Q: What does GGA-PBEsol give for orthorhombic W2Mo (010) (Cmmm, orthorhombic) (9.5 Å film) (remark: doubtful: it includes the strain energy of another functional's geometry)?
A: The surface formation energy is 3.94 J/m2.

Task: estimate the Buckingham (force field) result for the (001) surface of rutile TiO2 (P42/mnm) (5.9 Å film).
Answer: surface formation energy 2.33 J/m2
Experiment gives TiO2 (rutile, P42/mnm) a mean surface energy of 2.2 J/m² (surface enthalpy).

Q: What does TPSS give for Ag substituting for Mn in rhombohedral MnTiO3 (R3c, rhombohedral) (1 in 8)?
A: The net spin magnetic moment per cell is 3.999 μ_B and the largest single-site spin moment (m_max) is 4.206 μ_B.

Task: estimate the r²SCAN result for trigonal ordered Cd0.5Mg0.5Te (11-20) (P3m1, trigonal) (7.0 Å film).
Answer: ionization energy 5.90 eV